When Tb2Ru2O7 in Fd-3m is calculated with r²SCAN (remark: 4f moments left out; the magnetic order is undecided), the magnetic moment per atom is 0.0 μB per atom.

We ran r²SCAN0 on NdNaF4 in No. 143 (remark: 4f moments left out) and found that its magnetic moment per atom is 0.0 μB per atom.